Calculated properties

Compound; System; Functional; Remark; XPS binding-energy shift of Si 2p from the same atom's defect-free value [eV]; Si 2p core-level shift in the initial-state approximation, with respect to the same atom in the absence of the defect [eV]; Final-state relaxation contribution to the Si 2p BE shift vs. the same atom with no defect [eV]
SiO₂-on-silicon system with (111) substrate orientation; "Si atom (bonded to 1 H at 1.52 Å, 1 O at 1.69 Å and 3 Si at 2.36 to 2.49 Å; bonded to the added H; 0.4 Å into the Si from the interface) at interstitial H (charge -1; 0.6 Å into the amorphous SiO2 from the interface) in a stack"; PBEsol ΔSCF on HSE06 geometries; "atoms' shifts narrowly missed their lab check; one small model of the interface; a lower structure may be missing; the frozen core made Si's shifts 12% too large in test molecules"; -0.80; -0.84; 0.04